Calculated properties

Q: What does r2SCAN+rVV10 give for Mgᵢ in ordered GeSe₀.₇₅S₀.₂₅ (P1̄) (alloy with an ordered atomic arrangement) (remark: the guest may have taken a host atom's site)?
A: The r_min(Mg–S), charge state q = 0 is 2.37 angstrom.

Q: What does rev-vdW-DF2 give for Al(dmap)I2 adsorbed on Al-terminated NiAl(100) (dmap: 1-dimethylamino-2-propoxide) (remark: this method missed its lab check on binding energies; some starts fell apart, so it may be short-lived)?
A: The harmonic Gibbs free energy of adsorption at 10 Pa and 200 °C is -1.46 eV, the harmonic Gibbs free energy of adsorption at 10 Pa and 300 °C is -1.16 eV and the harmonic Gibbs free energy of adsorption at 10 Pa and 400 °C is -0.86 eV.

Task: estimate the r2SCAN+rVV10//rev-vdW-DF2 result for CH2CH2I adsorbed on Ir(111) precovered with 4.8 I per nm² (1.03 nm² cell) (remark: the same calculation in rev-vdW-DF2 missed its lab check on clean surfaces).
Answer: formation energy E_f with respect to gaseous CH₄, HI and H₂ 1.17 eV and adsorption energy difference from the bare surface (positive if weaker) 0.84 eV

Q: What does LAK on r2SCAN geometries give for BP (F-43m) with Te replacing 1.56% of the P atoms (6.7×10²⁰ cm⁻³) (periodically doped with neutral impurities, r2SCAN cell parameters from before doping, excluding SOC) (remark: not checked against measurements)?
A: The penetration of the Fermi level into the conduction band is 0.187 eV.

Task: estimate the HSE06-D3(BJ)//r2SCAN+rVV10 result for a neutral Ga atom on In's site in clean (110) surface of InAs (surface supercell of 1.57 nm²) (remark: r2SCAN+rVV10 missed its lab check).
Answer: total-energy difference E_surface layer − E_6th layer 0.04 eV, segregation energy from the 6th to the 2nd atomic layer, negative if favorable -0.02 eV, ΔE_seg from layer 6 to layer 3, negative when the atom prefers layer 3 -0.01 eV and ΔE(6→4), negative when favorable -0.01 eV

Task: estimate the PBEsol on r2SCAN+rVV10 geometries result for a free-standing (110) film of 6 cation layers cut from rutile (P42/mnm) SnO2 (2×1 cell, bare, doped with 1 Ge for Sn per 43 Å² cell, dopants in the middle layers) (remark: not checked against measurements).
Answer: solution energy (taking up rutile GeO2 and giving off rutile SnO2) 0.457 eV per Ge and absolute value of the change in the vacuum potential jump on dopant incorporation 0.07 eV

Task: estimate the HSE06 on r2SCAN geometries result for an In atom (bonded to 5 O at 2.04 to 2.21 Å) in amorphous mixed oxide of indium, gallium and zinc in the atomic proportions 3:2:1 (melt-quench model no. 7, without defects) (remark: such values missed their lab check, which had only other elements; a learned potential made the glass).
Answer: ¹¹⁵In nuclear quadrupole coupling constant (C_Q) 139 MHz

Q: What does RPBE give for grain boundary diffusion of Ti along the Σ5 (210)[001] symmetric tilt grain boundary in fcc Cu (remark: the same calculation in r2SCAN missed its lab check; may depend on the cell's width)?
A: The activation energy in the easiest direction minus the bulk value is -0.77 eV and the Qgb,min − Q_bulk + E_seg is -1.06 eV.

Q: What does rev-vdW-DF2 give for WOCl4 adsorbed on bare Mo(110) (coverage 0.89 per nm², reacted: split into WOCl3 (on Mo) and Cl (on Mo), 1 W-Cl bond opened) (remark: the same calculation in r2SCAN+rVV10 missed its lab check; other products may be lower)?
A: The reactive adsorption energy from the gas (negative if exothermic) is -5.93 eV.

Task: estimate the rev-vdW-DF2 result for a bilayer of GaSe-type In2SeTe (Se-In-In-Te from the bottom) in AbbA BccB stacking (sites labeled bottom to top, uppercase for anions and lowercase for cations) (remark: not checked against measurements).
Answer: potential step (top vacuum minus bottom vacuum) 485.1 mV, rigid-layer shear (C) mode frequency 13.2 cm^-1 and out-of-plane rigid-layer mode frequency 21.9 cm^-1

Q: What does DD-r2SCAN give for the V_C-N_C complex in 4H-silicon carbide (first defect on the hexagonal (h) and second on the cubic (k) C site, net magnetic moment 1 μB when the charge is +2 and 0 μB when it is +1) (remark: a lower electronic state was found; the pair isn't bound at some charges; other motions may carry the capture; such barriers missed their lab check, and real ones can be far lower)?
A: The ΔEb for e⁻ capture (Marcus), initial charge state +2 is 0.47 eV.

Q: What does LAK on r2SCAN geometries give for an O atom (bonded to 1 In, 1 Ga and 1 Zn; 3.09 Å from the defect) at an O vacancy (charge 0; the missing O was bonded to 2 In and 1 Ga; nearest metals Ga at 1.5 Å, In at 1.7 Å, In at 2.2 Å, Ga at 3.3 Å and Ga at 3.5 Å) in amorphous mixed oxide of indium, gallium and zinc in the atomic proportions 1:1:2 (remark: such values missed their lab check; a learned potential made the glass)?
A: The nuclear quadrupole coupling constant C_Q of ¹⁷O is 4.67 MHz.

Task: estimate the HSE06 result for a V_As defect in the vicinity of the interface between HfO₂ and the In-terminated (001) surface of InAs (8.1 Å into the InAs from interface 1, the upper cation-terminated (001) face of InAs against HfO2, at a site bonded to 4 In, Fermi level at the VBM of InAs, against grey As) (remark: one site in one model; not checked against measurements).
Answer: E_f (q = +3) 2.01 eV, E_f (q = +2) 2.37 eV, E_f (q = +1) 2.15 eV, E_f (q = 0) 2.92 eV, E_f (q = -1) 3.49 eV and E_f (q = -2) 4.67 eV

Task: estimate the r2SCAN-D4//ωB97X-D3(BJ) result for the gas-phase protolysis RhCl(CO)2 + CH3CH2OH → Rh(CH3CH2O)(CO)2 + HCl (remark: the same calculation in ωB97M-V missed its lab check on transition metals' reaction enthalpies).
Answer: enthalpy change from reactants to products at 298 K 40.1 kJ/mol

Q: What does r2SCAN give for gallium(III) oxide(111) surface (C2/m) (β-gallia-type structure, axes b < c < a, β = 104°, 17.9 Å slab, relaxed in the 1×1 cell, cut between atomic planes 1.16 Å apart, with O outermost on both sides, on one of the slab's two faces, for the Ga atom 0.82 Å below the outermost atom) (remark: a lower structure may be missing)?
A: The out-of-plane displacement Δz from the bulk site (positive outward) is -0.08 angstrom, the magnitude of the lateral shift from the unrelaxed bulk position is 0.12 angstrom, the q_Bader is 1.94 e and the nearest Ga–O separation is 1.805 angstrom.

Task: estimate the ωB97M-V/SMD//B3LYP-D4 result for the aqueous cleavage of the Si-O bond of Si(OSiH3)2(O⁻)-OSiH3 (a cluster model of SiO2 in an alkali) by acid hydrolysis with H3O⁺ (with 3 extra explicit water molecules and 1 M etchant, via an associative route) (remark: this method missed its lab check).
Answer: ΔG of the reactant complex vs. separated reactants (25 °C) -53.4 kJ/mol, ΔG of the first intermediate (adduct) vs. separated reactants at 25 °C -16.4 kJ/mol, Gibbs free energy of the second intermediate (adduct) relative to the separated reactants at 25 °C 12.7 kJ/mol, G_rel of the 3rd intermediate (adduct, T = 25 °C, zero at isolated reactants) -0.2 kJ/mol, ΔG‡ of TS4 (Si–O bond scission) measured from the separated reactants at 25 °C 2.4 kJ/mol and product-complex free energy at 25 °C, referenced to the free reactants -44.8 kJ/mol

Task: estimate the LAK on r2SCAN geometries result for an O atom (bonded to 3 Ga; 1.65 Å from the defect) at interstitial H (charge -1; as a hydroxyl; nearest metals Ga at 2.3 Å, Ga at 2.5 Å, Ga at 2.6 Å, Zn at 2.7 Å and Ga at 2.9 Å) in amorphous gallium-zinc oxide (5:1 Ga:Zn) (remark: such values missed their lab check; a learned potential made the glass; metals trap two of the electrons).
Answer: nuclear quadrupole coupling constant C_Q of ¹⁷O 3.80 MHz

Task: estimate the binary-encounter-Bethe (BEB) theory on G0W0 levels//ωB97X-D3(BJ) result for gaseous CdMe (name: methylcadmium) (remark: not checked against measurements).
Answer: σ_ion (total, electron impact, 8 eV) 0.196 Å², σ_ion (total, electron impact, 10 eV) 0.639 Å², σ_ion (total, electron impact, 12 eV) 1.25 Å², σ_ion (total, electron impact, 15 eV) 2.22 Å², σ_ion (total, electron impact, 20 eV) 3.94 Å² and σ_ion (total, electron impact, 30 eV) 6.44 Å²

Task: estimate the r2SCAN+rVV10 result for a surface Pt atom (bonded to 9 Pt, and to O of the adsorbate; 0.1 Å above the adsorbate-free surface's top heavy atom) beside the adsorbed product of the step AlMe2(OiPr) → AlMe(OiPr)* + Me* on clean Pt(111) (0.94 nm⁻² coverage) (remark: the program warned about the relaxation's electronic state; the product may have lower forms).
Answer: min. Pt-Pt bond distance 2.77 angstrom, largest bond length d(Pt–Pt) 2.87 angstrom and r(Pt_surf–O_ads) 2.21 angstrom

Q: What does HSE06 on r2SCAN geometries give for a Ga atom (bonded to 4 O at 1.82 to 1.89 Å) (the lower in coupling of 2 such) in amorphous mixed oxide of indium, gallium and zinc in the atomic proportions 1:4:1 (melt-quench model no. 6, without defects) (remark: such values missed their lab check; a learned potential made the glass)?
A: The ⁷¹Ga quadrupolar coupling constant C_Q is -22.6 MHz.

Q: What does harmonic transition-state theory on optB88-vdW//rev-vdW-DF2 give for the elementary step CH₂C(CH₂)NCH* → CH₂C(CH₂)N* + CH* over (Ni,Si)-terminated NiSi(010) indexed with b < a < c (remark: the same calculation in rev-vdW-DF2 missed its lab check on barriers; the saddle has no imaginary mode on a rigid slab)?
A: The log10 kf(200 °C) in s⁻¹ is 2.4, the log10 kf(300 °C) in s⁻¹ is 4.3, the log10 kf(400 °C) in s⁻¹ is 5.7 and the log10 of the reverse rate constant in s⁻¹ at 300 °C, per site at unit coverages is -1.5.

Task: estimate the rev-vdW-DF2 result for the band of the wag of PH2 bonded to Si (one mode per cell) at the reacting site after the step PH3(g) → PH2* + H* (at the two atoms of one dimer (bare Si and bare Si)) on clean Si0.75Ge0.25(001)-2×1 (2.4 nm² cell) (remark: not checked against measurements; the product may have lower forms).
Answer: IR intensity per cell with the field normal to the surface 1.5 km/mol

Task: estimate the PBEsol on rescaled r2SCAN geometries result for a substrate-free layer, 1.3 nm thick, parallel to the (0001) plane of tantalum mononitride (P6̄m2) (9 atomic planes, Ta termination on each side, ordered H adsorption on the top surface at 6.7 atoms nm⁻², [11̄00] transport at 300 K) (remark: not checked against measurements; a slightly lower magnetic state may exist; for the clean film: functionals differ widely on its moments).
Answer: ballistic conductance ratio G/G_clean (same crystallographic direction) 0.643

Q: What does r2SCAN give for Ca migration by the interstitial mechanism in zinc-blende GaP (F-43m) (path: the lowest for long-range travel, charge +2) (remark: not checked against measurements)?
A: The minimum eigenvalue of ΔPij = Pij(saddle) − ⟨Pij(ground state)⟩, averaged over orientations, P being the elastic dipole tensor (positive for expansion) is -7.6 eV, the intermediate principal component of the activation elastic dipole, saddle point minus orientation-averaged ground state (positive if it expands the crystal) is 8.9 eV and the maximum eigenvalue of the elastic dipole difference P_saddle − ⟨Pgs⟩, with ⟨ ⟩ the average over orientations (positive = expansive) is 8.9 eV.

Task: estimate the r2SCAN result for a Zn atom (bonded to 4 O at 1.86 to 2.21 Å) in amorphous mixed oxide of indium, gallium and zinc in the atomic proportions 1:3:6 (melt-quench model no. 7, without defects) (remark: such values missed their lab check; a learned potential made the glass).
Answer: ⁶⁷Zn NQCC (C_Q) 33.2 MHz and EFG tensor asymmetry 0.72

Task: estimate the PBE0-D3(BJ)//ωB97X-D3(BJ) result for the gas-phase abstraction Rh(EtCp)(cod) + OH → Rh(cyclo[CH2CH2CHCHCH2CHCHCH])(EtCp) + H2O (cod: 1,5-cyclooctadiene) (remark: the same calculation in ωB97M-V missed its lab check on transition metals' reaction enthalpies).
Answer: enthalpy change from reactants to products at 298 K -121.6 kJ/mol

Task: estimate the LAK on r2SCAN geometries result for a Zn atom (bonded to 5 O; to 4 O without the defect; 2.49 Å from the defect) at interstitial H (charge -1; as a hydroxyl; nearest metals Zn at 2.3 Å, Zn at 2.5 Å, Zn at 2.5 Å, Zn at 2.6 Å and Ga at 2.9 Å) in amorphous mixed oxide of indium, gallium and zinc in the atomic proportions 1:1:4 (remark: such values missed their lab check; a learned potential made the glass; it may ionize in a larger cell; metals trap two of the electrons, and in HSE06 such forms are almost never as stable as charge +1; includes a lasting rearrangement of the glass).
Answer: ⁶⁷Zn NQCC (C_Q) 18.0 MHz

Q: What does r2SCAN+rVV10 give for an O vacancy near the interface of SiO2 on Si0.5Ge0.5(001) strained to Si (2.0 Å into the amorphous SiO2 from interface 1, total charge 0, reaction: Si-Si + HF → Si-F + H-Si) (remark: one path at one site in one model; an end point may not be fully relaxed; the path dips below its end; the products have a lower arrangement; not checked against measurements)?
A: The relative energy of the final state (zero: separated neutral site and HF gas molecule) is -0.96 eV.

Task: estimate the PBEsol result for the band of the bend of OH bonded to Si (mixed with the Si-O stretch of OH bonded to Si; motion of the slab's own bonds; one mode per cell) at the reacting site before the step O-H* + SiH3(NiPr2) → O-SiH3* + HNiPr2 on hydroxylated (101) face of α-cristobalite SiO₂ with 4.9 OH nm⁻² present as single silanols (simulation cell of 1.6 nm²) (remark: not checked against measurements).
Answer: IR intensity per cell with the field normal to the surface 11 km/mol

Task: estimate the ωB97M-V//r2SCAN+rVV10 result for the reaction Sn(SCH3)* + F* + CH3SH(g) → Sn(SCH3)2* + HF(g) at a top Sn atom (originally bonded to 6 F) on SnF4(001) (1.65 nm² cell) (remark: not checked against measurements; a state may be metastable).
Answer: reaction energy ΔE for taking up the ligand 0.33 eV

Q: What does r2SCAN+rVV10 give for the etch step (*Si)(*SiH)2Si(OH) + H2O2(g) → (*Si)(*SiH)Si(OH)2 + *SiH(OH) (H2O2 breaking the Si-Si chain bond) on Si(110), with one H on each top Si atom (1.25 nm² cell) (remark: its k-points omit Γ, so the gap may be too wide)?
A: The energy of the highest occupied state of the initial slab, referenced to vacuum is -5.38 eV, the LUMO level of the slab before the etch step (E_vac = 0) is -3.31 eV, the vacuum-aligned highest occupied level of the product slab, free of gaseous products is -5.13 eV and the E_LUMO − E_vac of the slab (after the step, any gaseous product desorbed) is -3.08 eV.

Task: estimate the r2SCAN result for Li and Zr co-doped wurtzite GaN (8.33% and 16.7% of cation sites, respectively) (cell and ions relaxed to zero stress, single Ga₃₆Zr₈Li₄N₄₈ SQS cell) (remark: not checked against measurements).
Answer: clamped static relative permittivity perpendicular to the c axis 11.06 and static dielectric constant parallel to c at constant strain, ε∥^S 13.42